Computed values

the intermediate in the aqueous cleavage of the Mo-O bond of MoO2(OH)-OMoO2OH (a cluster model of MoO3) by HF2⁻ with NH4⁺, 3 further explicit waters, etchant at 1 mol/L, its parts already together, a path on which the metal first binds the new group; at this point: with the bond whole and a new group other than water on the metal by B3LYP-D4/C-PCM => angle between the newly formed bond and the leaving-group bond 149 degrees